{"compound": "indium zinc oxide (amorphous, 1 In per 2 Zn)", "system": "Zn atom (neighbours O at 1.92, 1.94, 2.01 and 2.11 Å; nearest metal Zn at 2.67 Å; 2.46 Å from the defect) at an O vacancy (charge +2; the missing O was bonded to 5 Zn; nearest metals Zn at 2.0 Å, Zn at 2.1 Å, Zn at 2.1 Å, Zn at 2.5 Å and Zn at 2.5 Å)", "method": "r²SCAN", "remark": "not checked against measurements; a learned potential made the glass; includes a lasting rearrangement of the glass; without the cell's charged background, about 0.2 eV higher per unit of positive charge; with the core hole its sign may differ", "initial-state Zn 1s core-level shift (CLS) from the mean Zn binding energy in the defect-free film [eV]": -0.15, "initial-state contribution to the Zn 1s binding energy shift, referenced to the same atom with no defect present [eV]": -0.91}
{"compound": "gallium zinc oxide (amorphous, 1 Ga per 2 Zn)", "system": "Zn atom (neighbours O at 1.90, 1.95, 2.01 and 2.11 Å; nearest metal Zn at 3.18 Å; 3.47 Å from the defect) at interstitial H (charge +1; as a hydroxyl; nearest metals Ga at 2.5 Å, Zn at 2.5 Å, Zn at 2.8 Å, Ga at 3.0 Å and Zn at 3.3 Å)", "method": "r²SCAN", "remark": "not checked against measurements; a learned potential made the glass; includes a lasting rearrangement of the glass; without the cell's charged background, about 0.2 eV higher per unit of positive charge; with the core hole its sign may differ", "initial-state Zn 1s core-level shift (CLS) from the mean Zn binding energy in the defect-free film [eV]": -0.16, "initial-state contribution to the Zn 1s binding energy shift, referenced to the same atom with no defect present [eV]": 0.30}